Calculated properties

Formula, Space group, System, Method, Theoretical E_gap [eV]
CHf4O, I41md, -, r²SCAN, 0.00
Se3Te5VW3, P3m1, -, HSE06, 0.00
GdScCu4, Pmma, -, HSE12s, 0.00
ordered ZnInAsSe0.5S0.5, Pm, +2.25% shear strain between [100] and [010], PBE0, 1.52
Cr2Ir, Cmcm, -1.5% biaxial strain in the (001) plane, r²SCAN, 0.00
Be2S3Te2Zn3, R3m, +5.4% shear strain between [0001] and [1-100], HSE06, 1.48
Pb3Se2Te2Zn, R-3m, -, LAK, 0.37
Co2IrRhTa4, Amm2, -, HSE06, 0.00
ordered SnW0.5Mo0.5Se4, P3m1, on the lattice of Sn2WMoS8, LDA, 0.00
C4H9PO4S, Pc, +2% uniaxial strain along [001], HSE06+D3(BJ), 5.40
C14H14N4S4, P-1, -, HSE06+D3(BJ), 0.65
C8H6S2, P21/c, +3.6% shear strain between [001] and [010], vdW-DF2, 2.43